Simulation summary

We ran r2SCAN-D4//ωB97X-D3(BJ) on the gas-phase ligand exchange Cu(iPr-amd) + Al(CH3)3 → Cu(CH3) + Al(iPr-amd)(CH3)2 (iPr-amd: N,N'-diisopropylacetamidinate) (remark: not checked against measurements) and found that its relative enthalpy ΔH of the singlet TS in step 2 of 2 at 298 K (separated reactants as zero) is -144.8 kJ/mol.